1. HfO₂(1̄11) (monoclinic, hydroxylated, 2.3 terminal OH nm⁻² + 2.3 bridging OH nm⁻²), surface O atom (bonded to 3 Hf, and to Hf of the adsorbate; 1.3 Å below the adsorbate-free surface's top heavy atom) beside the adsorbed product of the step O-Hf(OtBu)3* + H2O → O-Hf(OH)(OtBu)2* + tBuOH (earlier: Hf(OtBu)4 binds at O-H and loses OtBu as tBuOH), adsorption density 0.76 nm⁻²: r2SCAN+rVV10 (remark: the product may have lower forms) d_min(O–Hf) 2.19 Å, max. O-Hf bond distance 2.32 Å, interatomic distance of the O-Hf bond (substrate to adsorbate) 2.14 Å